Simulation summary

The (10-11) surface of LaNi3Al9 (R32) (ending in La over NiAl) was studied in r2SCAN, where its WF equals 3.40 eV.